Computed values

Compound; Symmetry; Method; Density of states at the Fermi energy [per eV per atom]
V4AgGaC2; P-6m2; r2SCAN; 0.50